First-principles data

## SrMgAuAg (R3m), La substituting for Sr, 1 in 13
HSE06 results
DOS near EF (about ±0.4 eV): 0.399 states/eV per atom